{"formula": "non-crystalline HfO2 with 6.7 surface OH groups per square nanometer", "case": "trimethylindium adsorbed on a full inhibitor layer of butanethiol (bound by BuSH + OH* → C4H9S* + H2O; 3.3 per nm²), less one molecule per cell,, simulation cell cross-section 1.19 nm²", "xc": "r2SCAN+rVV10", "remark": "one patch of a glass that a learned potential made", "nearest-neighbour distance from the molecule's In to surface O [Å]": 2.34, "vertical position of the precursor's In atom relative to the topmost non-hydrogen atom of the unperturbed layer, positive above [Å]": 0.2, "Q_Bader(adsorbate) [e]": -0.04}
{"formula": "amorphous Si3N4 with 4.3 NH2 and 4.3 NH per nm², carrying the product of N-H* + MoO2(acac)2 → N-MoO2(acac)* + Hacac", "case": "reaction MoO2(acac)* + H2 → MoHO(OH)(acac)*, 2.33 nm² cell, gas at 10 Pa", "xc": "transition-state theory on r2SCAN+rVV10", "remark": "not checked against measurements; its edge-sharing tetrahedra may be unusually reactive; one patch of a glass that a learned potential made; the precursor's own reaction is doubtful; the reference surface relaxed to a lower form; the slab has a lower form; with estimated vibrations", "log10 of the pre-exponential factor for the reaction from the adsorbed state in s⁻¹ at 250 °C": 10.1, "log10 of the rate constant from the adsorbed state in s⁻¹ at 250 °C": -3.5}
{"formula": "bare TaN(100) (cubic, distorted)", "case": "reaction Hf(OiPr)4 → C12H27HfO4* + H* (by C-H scission, with the H going to the surface's N; Hf(OiPr)4 = tetraisopropoxohafnium), 1.54 nm² surface unit cell, gas-phase pressure of 10 Pa", "xc": "transition-state theory on optB88-vdW//r2SCAN+rVV10", "remark": "r2SCAN+rVV10 missed its lab check on sticking probabilities; a structure isn't fully relaxed; its electronic state is in doubt; the ideal slab's distortion is peculiar to this cell; the product can fall back, so it assumes a further step that takes 1 s; with estimated vibrations", "log₁₀ of the net reaction rate per surface site (s⁻¹) at 150 °C, side reactions ignored": -10.7, "log₁₀ of the net reaction rate per surface site (s⁻¹) at 250 °C, side reactions ignored": -8.8, "log₁₀ of the net reaction rate per surface site (s⁻¹) at 350 °C, side reactions ignored": -7.5, "log₁₀ of the net reaction rate per surface site (s⁻¹) at 450 °C, side reactions ignored": -6.6}
{"formula": "native-oxide model for ruthenium consisting of a disordered RuO2 layer on Ru(0001) with 3.8 OH per square nanometre", "case": "3-hexyne adsorbed, 1.57 nm² surface unit cell, gas-phase pressure of 10 Pa", "xc": "transition-state theory on r2SCAN+rVV10", "remark": "not checked against measurements; one patch of a glass that a learned potential made", "common logarithm of the fraction of sites occupied by the intact molecule at equilibrium at 250 °C, disregarding reactions": -2.0}
{"formula": "Si(100)-(2×1) surface with one NH2 and one H per dimer and all NH2 groups aligned on one side of the row", "case": "reaction Si-H* + MoCl5 → Si-Cl* + MoHCl4, simulation cell cross-section 1.18 nm²", "xc": "r2SCAN+rVV10", "remark": "this method missed its lab check on barriers", "TS energy relative to separated reactants [eV]": -0.61}
{"formula": "bare W(110)", "case": "reaction [C4H9S]* + Al(iBu)3 → iBu* + [C4H9S]Al(iBu)2 (Al(iBu)3 = triisobutylaluminium) at a full inhibitor layer of butanethiol (bound by BuSH → C4H9S* + ½ H2; 6.1 per nm²), 1.48 nm² cell, gas at 10 Pa", "xc": "transition-state theory on rev-vdW-DF2//r2SCAN+rVV10", "remark": "not checked against measurements; an inhibitor lifts off the surface, over an unknown barrier; from a constrained structure, not a true saddle; with estimated vibrations", "log10 of the rate constant from the adsorbed state in s⁻¹ at 250 °C": -44.1}
{"formula": "non-crystalline Al2O3 with 7.2 surface OH groups per square nanometer", "case": "MoCl5 adsorbed on a full inhibitor layer of trimethoxy(phenyl)silane (bound by SiPh(OMe)3 + H* → SiC8H11O2* + CH4O; 1.8 per nm²), simulation cell cross-section 1.11 nm²", "xc": "transition-state theory on optB88-vdW//r2SCAN+rVV10", "remark": "not checked against measurements; one patch of a glass that a learned potential made; the slab has a lower form; with estimated vibrations", "Arrhenius parameter Ea of molecular desorption at 400 °C [eV]": 1.08, "log10 k_des (k_des in s⁻¹) for desorption of the intact molecule at 250 °C": 7.8, "log10 k_des (k_des in s⁻¹) for desorption of the intact molecule at 400 °C": 10.1, "log10 k_des (k_des in s⁻¹) for desorption of the intact molecule at 550 °C": 11.6}
{"formula": "clean TiN (100) facet", "case": "reaction [C6H5O]* + MoCl5 → Cl* + [C6H5O]MoCl4 at a full inhibitor layer of phenol (bound by phenol → C6H5O* + ½ H2; 5.6 per nm²), less one molecule per cell,, simulation cell cross-section 1.78 nm²", "xc": "optB88-vdW//r2SCAN+rVV10", "remark": "not checked against measurements", "reaction energy between isolated reactants and isolated products [eV]": -0.56}
{"formula": "bare copper(111)", "case": "reaction Al(iBu)3 → Al(iBu)2* + iBu* (Al(iBu)3 = triisobutylaluminium), simulation cell cross-section 1.48 nm²", "xc": "rev-vdW-DF2//r2SCAN+rVV10", "remark": "r2SCAN+rVV10 missed its lab check on barriers", "ETS − EIS, with the adsorbed state as initial state (IS) [eV]": 0.18, "TS energy relative to separated reactants [eV]": -1.17}
{"formula": "bare Pt(111)", "case": "reaction Ru(tmm)(CO)3 → Ru(tmm)(CO)3* (between the inhibitors; Ru(tmm)(CO)3 = tricarbonyl(trimethylenemethane)ruthenium) at a full inhibitor layer of pyridine (bound by pyridine → C5H4N* + ½ H2; 4.2 per nm²), less one molecule per cell,, 1.67 nm² cell, gas at 10 Pa", "xc": "transition-state theory on rev-vdW-DF2//r2SCAN+rVV10", "remark": "not checked against measurements; from a constrained structure, not a true saddle; the inhibitors move aside, over an unknown barrier; the top may be a constrained point on the way into the layer; with estimated vibrations", "log₁₀ of the net reaction rate per surface site (s⁻¹) at 150 °C, side reactions ignored": -9.7, "log₁₀ of the net reaction rate per surface site (s⁻¹) at 250 °C, side reactions ignored": -8.1, "log₁₀ of the net reaction rate per surface site (s⁻¹) at 350 °C, side reactions ignored": -7.0}
{"formula": "amorphous Ta2O5 with 4.7 OH nm⁻² after the reaction O-H* + MoOF4 → O-MoOF3* + HF", "case": "H2 adsorbed, simulation cell cross-section 1.27 nm²", "xc": "rev-vdW-DF2//r2SCAN+rVV10", "remark": "not checked against measurements; one patch of a glass that a learned potential made; the precursor's own reaction is doubtful; the slab has a lower form", "energy change on adsorption of the intact molecule (negative if bound) [eV]": -0.07}
{"formula": "4H-SiC(0001), with one H on each top Si atom", "case": "reaction Si-H* + Hf(OtBu)4 → Si-Hf(OtBu)3* + tBuOH (Hf(OtBu)4 = tetrakis(tert-butoxo)hafnium), 1.56 nm² cell", "xc": "ωB97M-V//r2SCAN+rVV10", "remark": "r2SCAN+rVV10 missed its lab check on barriers; from a constrained structure, not a true saddle; on the hexagonally stacked one of this polytype's two terraces", "ETS − EIS, with the adsorbed state as initial state (IS) [eV]": 2.18, "TS energy relative to separated reactants [eV]": 1.30}
{"formula": "bare ruthenium(0001)", "case": "tricarbonyl(trimethylenemethane)ruthenium adsorbed on a full inhibitor layer of phenol (bound by phenol → C6H5O* + ½ H2; 2.5 per nm²), simulation cell cross-section 1.57 nm²", "xc": "r2SCAN+rVV10", "remark": "not checked against measurements", "energy change on adsorption of the intact molecule (negative if bound) [eV]": -0.63}
{"formula": "hydroxylated monoclinic ZrO2(-111) with 4.5 bridging OH nm⁻²", "case": "tetrakis(dimethylamido)hafnium adsorbed on a full inhibitor layer of acetic acid (bound by AcOH + OH* → C2H3O2* + H2O; 4.5 per nm²), simulation cell cross-section 1.33 nm²", "xc": "optB88-vdW//r2SCAN+rVV10", "remark": "not checked against measurements", "energy change on adsorption of the intact molecule (negative if bound) [eV]": -1.08}
{"formula": "amorphous MoO3 slab with a surface OH density of 4.1 per nm², modeling the native oxide on molybdenum", "case": "dimethylbis(methylcyclopentadienyl)hafnium adsorbed, simulation cell cross-section 1.46 nm²", "xc": "r2SCAN+rVV10", "remark": "one patch of a glass that a learned potential made", "adsorption-induced change in cell dipole moment, positive with the positive end outward [e Å]": 0.11, "ΔZPE for adsorption [eV]": 0.02, "entropy change upon adsorption within the harmonic approximation, T = 250 °C, p = 1 bar [J/(mol K)]": -186}
{"formula": "non-crystalline SiO2 with 4.1 surface OH groups per square nanometer", "case": "reaction O-H* + Ru(EtCp)2 → O-Ru(EtCp)* + EtCpH (Ru(EtCp)2 = bis(ethylcyclopentadienyl)ruthenium) at a full inhibitor layer of benzoic acid (bound by PhCOOH + OH* → C7H5O2* + H2O; 3.4 per nm²), less one molecule per cell,, 1.45 nm² surface unit cell, gas-phase pressure of 10 Pa", "xc": "transition-state theory on HSE06-D3(BJ)//r2SCAN+rVV10", "remark": "not checked against measurements; one patch of a glass that a learned potential made; the slab has a lower form; with estimated vibrations", "Arrhenius Ea of the reaction from the adsorbed state at 250 °C [eV]": 4.09, "log10 of the rate constant from the adsorbed state in s⁻¹ at 250 °C": -28.3, "log10 kr (reverse reaction, kr in s⁻¹) at 250 °C": 6.6, "lg of the reactive collision probability at the surface at 250 °C": -35.5}
{"formula": "(0001)-oriented hexagonal La2O3 with a hydroxyl-terminated surface carrying 10.0 OH sites per nm²", "case": "reaction O-H* + Ru(dmbd)(CO)3 → O-Ru(CO)3(dmbd·H)* (Ru(dmbd)(CO)3 = tricarbonyl(2,3-dimethylbutadiene)ruthenium), 1.20 nm² surface unit cell, gas-phase pressure of 10 Pa", "xc": "transition-state theory on r2SCAN+rVV10", "remark": "this method missed its lab check on sticking probabilities; a lower path may exist; other bonds change too; the slab has a lower form; the surface has many forms, and lower ones may exist; with estimated vibrations", "log10 of the pre-exponential factor for the reaction from the adsorbed state in s⁻¹ at 250 °C": 11.5, "log10 of the rate constant from the adsorbed state in s⁻¹ at 250 °C": -4.3}
{"formula": "amorphous WO3 with 4.1 OH/nm² (model of the native oxide on W)", "case": "reaction MoO2(acac)2 → MoO2(acac)* + acac* (MoO2(acac)2 = bis(acetylacetonato)dioxomolybdenum), 1.46 nm² surface unit cell, gas-phase pressure of 10 Pa", "xc": "transition-state theory on rev-vdW-DF2//r2SCAN+rVV10", "remark": "this method missed its lab check on sticking probabilities; a higher saddle may lie on the way; an approximate top, which may be no true saddle; one patch of a glass that a learned potential made; with estimated vibrations", "Arrhenius Ea of the reaction from the adsorbed state at 250 °C [eV]": 0.92, "log10 of the rate constant from the adsorbed state in s⁻¹ at 250 °C": 3.4, "log10 kr (reverse reaction, kr in s⁻¹) at 250 °C": 1.5, "log10 of the forward rate per site in s⁻¹ at 250 °C, ignoring the reverse reaction": -0.3}
{"formula": "bare Ru(0001) vs. a-Ta2O5 (4.7 OH/nm²)", "case": "initial uptake of (1-ethyl-1,4-cyclohexadiene)(ethylbenzene)ruthenium with no inhibitor, precursor supplied at 10 Pa", "xc": "transition-state theory on optB88-vdW//r2SCAN+rVV10 (no better than guessing on published processes)", "remark": "r2SCAN+rVV10 missed its lab check on sticking probabilities; first steps on ideal surfaces, not a film's selectivity; one patch of a glass that a learned potential made; the limits are for a further step that takes 1 s or no time; the slab has a lower form; this approach missed its lab check on selectivity; uptake on Ru(0001) may be too high; uptake on Ta2O5 is rough", "log10(uptake rate on Ru(0001) / uptake rate on Ta2O5) at 250 °C, upper limit": 6.3, "log10(uptake rate on Ru(0001) / uptake rate on Ta2O5) at 350 °C, upper limit": 6.1}
{"formula": "amorphous TiO2 with 4.1 OH per nm², carrying the product of O-H* + Ru(chd)(CO)3 → O-Ru(CO)3(chd·H)*", "case": "reaction Ru(CO)3(chd·H)* + H2 → RuH(CO)3(chd·H)* + H* (with that H on an atom that held the fragment), 1.46 nm² surface unit cell, gas-phase pressure of 10 Pa", "xc": "transition-state theory on HSE06-D3(BJ)//r2SCAN+rVV10", "remark": "not checked against measurements; one patch of a glass that a learned potential made; the saddle may be that of another motion; with estimated vibrations", "log10 of the rate constant from the adsorbed state in s⁻¹ at 250 °C": -1.1}
{"formula": "Ge(100)-(2×1):H with one H per dimer atom", "case": "reaction MoOCl4 → MoOCl3* + Cl*, 1.28 nm² surface unit cell, gas-phase pressure of 10 Pa", "xc": "transition-state theory on rev-vdW-DF2//r2SCAN+rVV10", "remark": "this method missed its lab check on sticking probabilities; an electron probably moves on adsorption; the saddle may be that of another motion; with estimated vibrations", "log10 of the rate constant from the adsorbed state in s⁻¹ at 250 °C": 3.6}
{"formula": "GaN(0001), with OH on three in four of the top Ga atoms and H2O on the rest", "case": "reaction MoF6 → MoF5* + F*, 1.05 nm² cell, gas at 10 Pa", "xc": "transition-state theory on rev-vdW-DF2//r2SCAN+rVV10", "remark": "this method missed its lab check on sticking probabilities; includes a surface proton's move; other bonds change too; the polar slab has an unscreened field; the product can fall back, so it assumes a further step that takes 1 s; the saddle may be that of another motion; the slab has a lower form; with estimated vibrations", "log₁₀ of the net reaction rate per surface site (s⁻¹) at 150 °C, side reactions ignored": -1.3, "log₁₀ of the net reaction rate per surface site (s⁻¹) at 250 °C, side reactions ignored": -0.7, "log₁₀ of the net reaction rate per surface site (s⁻¹) at 350 °C, side reactions ignored": -1.7, "log₁₀ of the net reaction rate per surface site (s⁻¹) at 450 °C, side reactions ignored": -3.4}
{"formula": "Si0.5Ge0.5(100)-(2×1), with one H on each dimer atom", "case": "reaction Ge-H* + Hf(NEtMe)4 → Ge-Hf(NEtMe)3* + HNEtMe (Hf(NEtMe)4 = tetrakis(ethylmethylamido)hafnium), 1.22 nm² cell, gas at 10 Pa", "xc": "transition-state theory on HSE06-D3(BJ)//r2SCAN+rVV10", "remark": "r2SCAN+rVV10 missed its lab check on sticking probabilities; crowded by its periodic images; one random arrangement of the alloy", "log₁₀ of the net reaction rate per surface site (s⁻¹) at 150 °C, side reactions ignored": 4.0, "log₁₀ of the net reaction rate per surface site (s⁻¹) at 250 °C, side reactions ignored": 3.2, "log₁₀ of the net reaction rate per surface site (s⁻¹) at 350 °C, side reactions ignored": 2.4, "log₁₀ of the net reaction rate per surface site (s⁻¹) at 450 °C, side reactions ignored": 1.7}
{"formula": "pristine Si–Co–Si trilayer-terminated CoSi2(111)", "case": "reaction MoO2Cl2 → MoO2Cl* + Cl* at a full inhibitor layer of (dimethylamino)trimethylsilane (bound by SiMe3(NMe2) → SiC5H14N* + H*; 2.7 per nm²), less one molecule per cell,, simulation cell cross-section 1.10 nm²", "xc": "optB88-vdW//r2SCAN+rVV10", "remark": "not checked against measurements; from a constrained structure, not a true saddle", "TS energy relative to separated reactants [eV]": -2.42, "transition-state destabilization by the inhibitor (positive if raised), inhibited minus uninhibited surface at their respective best sites [eV]": 0.03}